Computed values

With r2SCAN+rVV10, we obtain for a film of cubic cadmium selenide (100) on cubic germanium(100) a work of separation of 1.22 J/m², a shortest distance across of 2.39 Å and an interface dipole of 1.22 eV.

Calculations on P63/mmc NiSb(10-11) on C2/m Al2O3(100) with r2SCAN+rVV10 (remark: this method failed a lab check: work of separation) yield a work of separation of 0.872 J/m².

Calculations on a film of orthorhombic Fe<sub>3</sub>Al<sub>2</sub>Si<sub>4</sub>(001) on tetragonal Ca<sub>4</sub>Sb<sub>2</sub>O(001) with r2SCAN+rVV10 (remark: this method failed a lab check: work of separation) yield a work of separation of 1.48 J/m².

With r2SCAN+rVV10, we obtain for palladium(001) on a β-gallia-type gallium oxide (100) substrate (remark: this method failed a lab check: a work of adhesion's change between two substrates) a work of separation of 1.04 J/m², a work of adhesion (at most twice the metal's surface energy) of 1.04 J/m² and a contact angle of 120 degrees.

Calculations on Cmcm Ta3N5(001) on F-43m LuNiSb(110) with r2SCAN+rVV10 yield a work of separation of 1.92 J/m², a shortest distance across of 1.90 Å and an interface dipole of -0.327 eV.

Calculations on a film of orthorhombic dicalcium germanide (011) on tetragonal copper gallium sulfide (110) with r2SCAN+rVV10 yield a work of separation of 1.36 J/m², a shortest distance across of 2.39 Å and an interface dipole of -1.87 eV.

Calculations on a film of titanium disilicide (010) (Cmcm) on cubic titanium nitride (100), lattice match 2 with r2SCAN+rVV10 yield a work of separation of 1.91 J/m², a shortest distance across of 1.95 Å and a contact potential of 0.870 eV.

Calculations on a film of hexagonal magnesium(0001) on bcc vanadium(111) with r2SCAN+rVV10 yield a work of separation of 2.44 J/m², a shortest distance across of 2.71 Å and a contact potential of -0.0393 eV.

Calculations on Pbcn Mo2C(010) on Imm2 SrSi6N8(010) with r2SCAN+rVV10 (remark: this method failed a lab check: work of separation) yield a work of separation of 2.86 J/m².

Calculations on a film of tetragonal SrGa<sub>4</sub>(103) on trigonal BaMg<sub>2</sub>As<sub>2</sub>(10-11) with r2SCAN+rVV10 (remark: this method failed a lab check: work of separation) yield a work of separation of 1.02 J/m².

Calculations on P-421m BaSe3(100) on P63mc CdS(11-20), fit 3 with r2SCAN+rVV10 yield a work of separation of 0.514 J/m², a shortest distance across of 2.76 Å and an interface dipole of -0.319 eV.

With r2SCAN+rVV10, we obtain for a film of tetragonal Zr<sub>5</sub>Te<sub>4</sub>(110) on hexagonal ruthenium(0001) a work of separation of 2.39 J/m², a shortest distance across of 2.52 Å and a contact potential of -1.54 eV.